Si0.5Ge0.5(100)-(2×1), with one Cl on each dimer atom, etch step (*Ge)2(*GeCl)SiCl → the surface without it + SiCl2(g) (SiCl2 leaving, with its neighbour's Cl), at the Si that starts bonded to Cl at 2.04, Ge at 2.38, Ge at 2.39 and Ge at 2.46 Å, whose 2.39 Å bond breaks, whose 2.38 Å bond breaks, whose 2.46 Å bond breaks, 1.22 nm² cell
functional: transition-state theory on r2SCAN+rVV10
remark: this method missed its lab check on barriers; for the first to leave a perfect terrace; one random arrangement of the alloy; the products lie above the transition state
log10 of the barrier-crossing rate constant in s⁻¹ at 25 °C: -47.1
log10 of the barrier-crossing rate constant in s⁻¹ at 250 °C: -20.6
log10 of the barrier-crossing rate constant in s⁻¹ at 600 °C: -6.4

clean GaN(0001) with N adatoms, strained by +3.0% in its plane, reaction 2 N (adatoms) → N2(g) (desorption of a group V dimer) at two adatoms in neighbouring hollows (bare N and bare N), not counting the cost of moving one adatom there from the 2×2 pattern, 1.11 nm² cell
functional: transition-state theory on rev-vdW-DF2//r2SCAN+rVV10
remark: not checked against measurements; a spin crossing wasn't calculated; the surface rearranged as it relaxed
log10(k/s⁻¹) at 700 °C: 1.4
log10(k/s⁻¹) at 900 °C: 3.5
log10(k/s⁻¹) at 1100 °C: 5.0

clean Si(001)-2×1, strained by +1.5% in its plane, reaction P (adatom) + Si (top layer) → P (top layer) + Si (adatom) (an adatom's exchange into the top layer), 2.44 nm² cell
functional: transition-state theory on HSE06-D3(BJ)//r2SCAN+rVV10
remark: not checked against measurements; a bare dimer is flat rather than buckled in some state; on this stretched face a flat dimer may be lower
log10(k/s⁻¹) at 400 °C: 6.0
log10(k/s⁻¹) at 600 °C: 7.6
log10(k/s⁻¹) at 800 °C: 8.6
log10(k/s⁻¹) at 1000 °C: 9.3

α-cristobalite SiO2(101) with 4.9 single silanols per nm², reaction O-SiPh(OMe)2* + H2O → O-Si(OH)(OMe)2* + C6H6 (co-reactant's ligand exchange; following O-H* + SiPh(OMe)3 → O-SiPh(OMe)2* + MeOH; the grafted Si is bonded to one O of the surface), 1.63 nm² cell
functional: transition-state theory on r2SCAN+rVV10
remark: this method missed its lab check on barriers
log10 of the surface reaction rate constant in s⁻¹, starting from the adsorbed state, at 300 °C: -4.4
log10 of the surface reaction rate constant in s⁻¹, starting from the adsorbed state, at 400 °C: -1.9

Si(100)-(2×1), with one H on each dimer atom, etch step (*Si)2(*SiH)GeF + HF(g) + H2O(g) → (*Si)2GeF2 + *SiH2 + H2O(g) (HF breaking the Ge-Si dimer bond, with H2O as the proton's relay; Ge in place of the reacting Si atom), 1.18 nm² cell
functional: transition-state theory on HSE06-D3(BJ)//r2SCAN+rVV10
remark: r2SCAN+rVV10 missed its lab check on barriers
log10 of the surface reaction rate constant in s⁻¹ at 25 °C, from the adsorbed state: -13.9
log10 of the surface reaction rate constant in s⁻¹ at 250 °C, from the adsorbed state: -2.9
log10 of the surface reaction rate constant in s⁻¹ at 600 °C, from the adsorbed state: 2.8

otherwise clean AlN(10-10), reaction H* + H* → H2(g) (recombinative desorption) at two bonded surface atoms (Al-H and N-H), 1.23 nm² cell
functional: transition-state theory on r2SCAN+rVV10
remark: this method missed its lab check on barriers
log10(k/s⁻¹) at 1100 °C: 6.8
log10(k/s⁻¹) at 1350 °C: 7.8
log10(k/s⁻¹) at 1600 °C: 8.5

otherwise uncovered silicon (001) surface with 2×1 periodicity, reaction Cl* + H* → HCl(g) (recombinative desorption) at the two atoms of one dimer (Si-Cl and C-H), 2.36 nm² supercell
functional: transition-state theory on RPBE//r2SCAN+rVV10
remark: r2SCAN+rVV10 missed its lab check on barriers; the products lie above the transition state
log10(k/s⁻¹) at 400 °C: -6.0
log10(k/s⁻¹) at 600 °C: -1.4
log10(k/s⁻¹) at 800 °C: 1.5
log10(k/s⁻¹) at 1000 °C: 3.5

hydroxylated monoclinic ZrO2(001), with 7.5 bridging OH per nm², reaction O-H* + Ti(OiPr)4 → O-Ti(OiPr)3* + iPrOH (first ligand exchange), 1.07 nm² cell
functional: transition-state theory on HSE06-D3(BJ)//r2SCAN+rVV10
remark: r2SCAN+rVV10 missed its lab check on barriers; crowded by its periodic images; the products lie above the transition state
log10 of the surface reaction rate constant in s⁻¹, starting from the adsorbed state, at 100 °C: 10.6
log10 of the surface reaction rate constant in s⁻¹, starting from the adsorbed state, at 200 °C: 11.0
log10 of the surface reaction rate constant in s⁻¹, starting from the adsorbed state, at 300 °C: 11.2
log10 of the surface reaction rate constant in s⁻¹, starting from the adsorbed state, at 400 °C: 11.4

β-Si3N4(0001) with 6.0 OH and 6.0 NH per nm², etch step (*N)2(*NH)SiF + HF(g) + HF(g) → (*N)(*NH)SiF2 + *NH + HF(g) (HF breaking the Si-N back bond (to *N), with a second HF as the proton's relay), 1.50 nm² cell
functional: transition-state theory on rev-vdW-DF2//r2SCAN+rVV10
remark: r2SCAN+rVV10 missed its lab check on barriers; the surface is metastable, as it has a lower form
log10 k (k in s⁻¹, reaction from the adsorbed state, 25 °C): -3.5
log10 k (k in s⁻¹, reaction from the adsorbed state, 250 °C): 3.1
log10 k (k in s⁻¹, reaction from the adsorbed state, 600 °C): 6.6

Ti(0001) with 7.6 F/nm² on the terrace, etch step *TiF + *F → TiF2(g) (the Ti is an adatom, and takes F from the terrace), 1.19 nm² supercell
functional: transition-state theory on RPBE//r2SCAN+rVV10
remark: not checked against measurements; its electronic state is in doubt; r2SCAN+rVV10's magnetism here may be an artefact; the initial surface has a lower form; the products lie above the transition state
log10(k/s⁻¹) for barrier crossing at 25 °C: 6.4
log10(k/s⁻¹) for barrier crossing at 250 °C: 9.3
log10(k/s⁻¹) for barrier crossing at 600 °C: 10.9

Nb(110) with 3.3 Cl per nm² on its terrace, etch step *NbCl2 + *Cl → NbCl3(g) (the Nb is an adatom, and takes Cl from the terrace), 1.23 nm² cell
functional: transition-state theory on rev-vdW-DF2//r2SCAN+rVV10
remark: not checked against measurements; the products lie above the transition state
log10(k/s⁻¹) for barrier crossing at 25 °C: 4.1
log10(k/s⁻¹) for barrier crossing at 250 °C: 8.0
log10(k/s⁻¹) for barrier crossing at 600 °C: 10.0

H/Al$_{0.25}$Ga$_{0.75}$N(000$\bar{1}$), reaction Mg(C5H5)2(g) + H* → MgC5H5* + C5H6(g) (exchange with a surface group; the molecule's C atom bonds to the surface group's H atom, and the rest of the molecule stays on the surface) at a surface N atom, H-covered to 0.75 monolayer, 1.04 nm² periodic surface cell
functional: transition-state theory on HSE06-D3(BJ)//r2SCAN+rVV10
remark: not checked against measurements; crowded by its periodic images; one random arrangement of the alloy
decadic logarithm of the kinetic constant in 1/s for an intermediate crossing the barrier at 700 °C: 4.9
decadic logarithm of the kinetic constant in 1/s for an intermediate crossing the barrier at 900 °C: 6.2
decadic logarithm of the kinetic constant in 1/s for an intermediate crossing the barrier at 1100 °C: 7.1

Ru(0001) with 4.0 F per nm² on its terrace, etch step *RuF4 + *F → RuF5(g) (the Ru is an adatom, and takes F from the terrace), 1.01 nm² cell
functional: transition-state theory on RPBE//r2SCAN+rVV10
remark: not checked against measurements; its electronic state is in doubt; the products lie above the transition state
log10(k/s⁻¹) from the start of the reaction path at 25 °C: 4.2
log10(k/s⁻¹) from the start of the reaction path at 250 °C: 7.8
log10(k/s⁻¹) from the start of the reaction path at 600 °C: 9.7

hydroxylated α-Al$_{2}$O$_{3}$(0001) surface (15.3 bridging OH nm⁻²), reaction O-Hf(NEtMe)3* + H2O → O-Hf(NEtMe)2(OH)* + HNEtMe (co-reactant's ligand exchange; following O-H* + Hf(NEtMe)4 → O-Hf(NEtMe)3* + HNEtMe; the grafted Hf is bonded to one O and two OH of the surface), 1.37 nm² supercell
functional: transition-state theory on ωB97M-V//r2SCAN+rVV10
remark: r2SCAN+rVV10 missed its lab check on barriers
log10 of the surface reaction rate constant in s⁻¹, starting from the adsorbed state, at 300 °C: 5.2
log10 of the surface reaction rate constant in s⁻¹, starting from the adsorbed state, at 400 °C: 6.3